Calculated properties

DFT-PBEsol predicts that trigonal Pt2Pd3Ge2Sn3 (space group P3m1, trigonal) (at p = 4 GPa) has a volume of 19.0 Å³/atom.